DFT results

Ba4AuGa in P4/mmm; r2SCAN+rVV10; magnitude of the Ga spin magnetic moment with spin-orbit coupling 0.19 Bohr magnetons; total spin moment (SOC included) 1.03 μB per formula unit
Mo2(PO4)(P2O7) in C2; r2SCAN+U; nearest-neighbour P–O distance 1.49 Å; nearest-neighbour Mo–O distance 1.92 Å
CaLaPd4 in F-43m; r²SCAN; intensity reflection coefficient at 450 nm 46 %; intensity reflection coefficient at 550 nm 48 %; intensity reflection coefficient at 633 nm 63 %; intensity reflection coefficient at 650 nm 65 %
Ba3Zn4Ge4 in Immm; r²SCAN; average imaginary part of the interband relative permittivity (800–2500 nm) 15